With r2SCAN+rVV10 with HSE06 band edges, we obtain for Nb₂O₅(100) [C2/c] with a SrCaGe(001) [Pnma] overlayer a valence offset (film less substrate) of 3.63 eV and a conduction offset (film less substrate) of 0.38 eV. With r2SCAN+rVV10, we obtain for NiSi₂(110) [Fm-3m] deposited on RbCaF₃(110) [Pm-3m] a shortest distance across of 1.73 Å and an interface dipole of 1.10 eV.